Calculated properties

Task: estimate the HISS result for rhombohedral SrMgSe2(11-20) surface [R-3m] (10.3 Å film).
Answer: ionization potential 5.01 eV

Q: What does DFT (r2SCAN) give for Hf_Nb in tetragonal ZrNbV2Ge2 [P4mm] (1 in 4)?
A: The substitution energy is -0.49 eV.

Q: What does hybrid DFT (HSE06) give for orthorhombic Hf6FeCo2N6 [Fmmm]?
A: The calculated band gap is 0.00 eV.

Task: estimate the DFT (r2SCAN) result for hexagonal Zr5Ir3 [P63/mcm].
Answer: density of states within about 0.4 eV of the Fermi level 0.816 states/eV per atom

Task: estimate the DFT (r2SCAN) result for monoclinic ordered Ta0.5Nb0.5P [Pc].
Answer: energy of formation -1.07 eV per atom

Q: What does DFT (r2SCAN) give for Sn_Si (site 1 of 3) in rhombohedral PtNi2Si3 [R3m] (1 in 12)?
A: The lattice constant a is 3.727 Å, the lattice constant c is 20.86 Å, the mean distance from the doped site to its 10 nearest neighbours is 2.735 Å and the change in volume per atom is 2.737 %.

Q: What does hybrid DFT (HSE06) give for tetragonal Zr4WGe3 [I4/mcm]?
A: The energy of formation is -0.75 eV per atom.

Task: estimate the optB88-vdW result for neutral Mg_Ga in trigonal Mg3Y3PdGa2 [P31m] (27-atom cell, from the pure elements) (remark: doubtful: it includes the strain energy of another functional's geometry).
Answer: defect formation energy 1.91 eV

Task: estimate the r²SCAN+rVV10 result for neutral N_i in monoclinic ordered In0.75Ga0.125Al0.125N [Pm] (32-atom cell).
Answer: net spin moment of the cell 1.031 μB and largest spin moment on one atom 0.344 μB

Q: What does hybrid DFT (HSE06) give for tetragonal BaAuSn3(1 0 0) surface [I4mm] (7.5 Å film)?
A: The work function is 3.77 eV.

Task: estimate the DFT (r2SCAN) result for neutral V_In in tetragonal ordered In0.2Al0.8P [I-4m2] (50-atom cell, from the pure elements).
Answer: defect formation energy 4.42 eV

Task: estimate the rev-vdW-DF2 result for cubic HfPdCuIn [F-43m].
Answer: density of states within about 0.4 eV of the Fermi level 0.395 states/eV per atom